Computed values

[HSE06] Li3At2Cl in Imm2: calculated smallest valence-to-conduction band separation at the same k-point = 4.09 eV, calculated Eg (with SOC) = 3.33 eV, calculated minimum direct band gap with spin-orbit coupling = 3.33 eV
[r²SCAN+U+rVV10] UCrI6 in C2/m, monoclinic: calculated smallest valence-to-conduction band separation at the same k-point = 0.28 eV, calculated Eg (with SOC) = 0.49 eV
[HSE06] Pd4Sr4O11 in P1, triclinic: calculated smallest valence-to-conduction band separation at the same k-point = 0.73 eV, calculated Eg (with SOC) = 0.47 eV, calculated minimum direct band gap with spin-orbit coupling = 0.71 eV
[HSE06] Ca3Zr3WN8 in R-3m: calculated smallest valence-to-conduction band separation at the same k-point = 1.33 eV, calculated Eg (with SOC) = 1.28 eV, calculated minimum direct band gap with spin-orbit coupling = 1.28 eV